DFT results

With r2SCAN, we obtain for MgGa4Sn in P-1 an electric field gradient V_zz at Mg of 1.00 ×10²¹ V/m², a (V_xx − V_yy)/V_zz at the Mg site of 0.97, a Mg quadrupolar coupling constant C_Q (absolute value) of 4.79 MHz, a frequency of the uppermost Mg NQR line of 1.27 MHz, an electric field gradient V_zz at Sn of -7.02 ×10²¹ V/m² and a (V_xx − V_yy)/V_zz at the Sn site of 0.63.
With r2SCAN, we obtain for Ba2Ag5Ga3 in P-4m2 an electric field gradient V_zz at Ba of -1.99 ×10²¹ V/m², a (V_xx − V_yy)/V_zz at the Ba site of 0.04, a Ba quadrupolar coupling constant C_Q (absolute value) of 11.4 MHz and a frequency of the uppermost Ba NQR line of 5.68 MHz.
Calculations on K2Yb2BiP in P4mm with r²SCAN+rVV10 yield an electric field gradient V_zz at Bi of 19.5 ×10²¹ V/m², a (V_xx − V_yy)/V_zz at the Bi site of 0.00, a Bi quadrupolar coupling constant C_Q (absolute value) of 199 MHz, a frequency of the uppermost Bi NQR line of 33.2 MHz, an electric field gradient V_zz at P of 1.54 ×10²¹ V/m² and a (V_xx − V_yy)/V_zz at the P site of 0.00.
Calculations on Ag2MgGaF7 weberite with r2SCAN yield an electric field gradient V_zz at Mg of -0.99 ×10²¹ V/m², a (V_xx − V_yy)/V_zz at the Mg site of 0.15, a Mg quadrupolar coupling constant C_Q (absolute value) of 4.75 MHz, a frequency of the uppermost Mg NQR line of 1.42 MHz, an electric field gradient V_zz at Ga of 1.61 ×10²¹ V/m² and a (V_xx − V_yy)/V_zz at the Ga site of 0.40.